With WC, we obtain for a substitutional sulfur impurity at the nitrogen site (S(N)) in rock salt hafnium nitride in Fm-3m (1 in 16) an electronic DOS in a window of about ±0.4 eV centered on the Fermi energy of 0.299 states/eV per atom.
Calculations on a neutral As vacancy (5-fold site) in TaAs2 in C2/m (under -0.8% of biaxial strain in the (010) plane, 36-atom cell, As-rich) with PBE (remark: doubtful: it includes the strain energy of another functional's geometry) yield a defect formation energy of 2.8 eV.
With rev-vdW-DF2, we obtain for rhombohedral Hf3SSe5 in R3 a volume per atom of 24 A^3/atom.
Calculations on tetragonal MoCrAl in I4mm with RPBE yield an electronic DOS in a window of about ±0.4 eV centered on the Fermi energy of 0.796 states/eV per atom.
With PET-OMAD-S (machine-learned potential), we obtain for the (11-20) facet of trigonal WSiC2 in P3m1 (9.3 Å film) a surface energy γ of 2.1 J/m2.
Calculations on the (001) facet of tetragonal ordered Ge0.5Si0.5O2 in P-421m (5.6 Å film) with PBE yield a calculated direct band gap of 3.156 eV.
With PET-OMAD-S (machine-learned potential), we obtain for orthorhombic ordered InP0.5As0.5 in Pmn21 an isotropic shear modulus μ (Hill approximation) of 27.12 GPa, an E_VRH of 70.52 GPa, a Hill-averaged Poisson ratio of 0.300, a Vickers hardness predicted by an empirical model of 4.095 GPa, an aggregate compressional wave velocity VP of 4.274 km/s and a vt (polycrystal) of 2.283 km/s.
With PBE+D3, we obtain for trigonal Cd6S5Se in P-3m1 (remark: doubtful) an electronic DOS in a window of about ±0.4 eV centered on the Fermi energy of 0.081 states/eV per atom.